First-principles data

According to rev-vdW-DF2, O diffusion in bulk Rh (remark: the same calculation in r2SCAN missed its lab check) has a migration barrier of the interstitial O of 1.42 eV.